compound	symmetry	system	theory	result
HfO2	Pca21	Al on Hf's site next to a vacancy of O	r2SCAN	metastable (-/2-) level relative to the valence band maximum 5.02 eV; metastable (2-/3-) level relative to the valence band maximum 4.80 eV
(110) Sr<sub>2</sub>MnNbO<sub>6</sub> surface	No. 87	outermost layer O, subsurface MnNbO<sub>2</sub> and, on the other side, outermost layer Sr<sub>2</sub>O<sub>2</sub>, subsurface O	r2SCAN	average surface energy of the two slab faces 1.12 J m-2; mean tensile surface stress averaged over in-plane directions 1.7 N/m
Li<sub>2</sub>Sn(OH)<sub>6</sub>·2H<sub>2</sub>O	No. 14	-	HSE06	calculated bandgap in the monolayer limit 5.98 eV
AlRuO<sub>4</sub>	No. 14	-	r2SCAN	closest Al–O contact distance 1.88 Å; closest Ru–O contact distance 1.93 Å
(110) Ca<sub>11</sub>Bi<sub>10</sub> surface	No. 139	outermost layer Ca<sub>2</sub>Bi (out of Ca<sub>4</sub>Bi), subsurface Ca and, on the other side, outermost layer 2 Ca (out of Ca<sub>4</sub>Bi), subsurface Ca<sub>4</sub>Bi<sub>8</sub>	r²SCAN+rVV10	average surface energy of the two slab faces 0.69 J m-2; mean tensile surface stress averaged over in-plane directions 0.6 N/m
(331) Ba<sub>2</sub>RuH<sub>6</sub> surface	No. 225	outermost layer 2 H, subsurface BaH	r2SCAN	outward shift δz of outer H atoms with respect to mid-slab -0.17 Å
InPSb (24.4% Sb)	No. 216	chemically disordered alloy	HSE06	calculated band gap including spin-orbit coupling 0.82 eV; calculated band-gap bowing 1.31 eV; E<sub>g</sub> bowing b including spin-orbit effects 1.43 eV
Ba<sub>4</sub>GeAs<sub>3</sub>P	No. 218	chemically disordered alloy	r²SCAN+rVV10	V/N 32.9 Å³ per atom